According to HSE06 with spin-orbit coupling, FrMoO3F (space group P4bm) has a calculated band gap of 3.02 eV.

According to r2SCAN, In5Mn7Ta8 (space group P-4m2, No. 115) has a calculated band gap of 0.00 eV.

At the HSE06 level, AlB3C3 (space group Pnma, No. 62) shows a calculated band gap of 2.10 eV.

According to r2SCAN, CrSi3 (space group Fddd, No. 70) has a calculated band gap of 0.38 eV.

At the HSE06 level, Li6Tc3N6HF2 (space group P63/mcm) shows a calculated band gap of 1.37 eV.

According to r2SCAN, LiK3Ge4 (space group Pnma, No. 62) has a calculated band gap of 1.57 eV.

According to HSE06, Fe7Ni2Mg3O15F (space group R3m, No. 160) has a calculated band gap of 2.65 eV.

At the r2SCANh level, Mg7CaLi8P8 (space group F-43m, No. 216) shows a calculated band gap of 2.42 eV.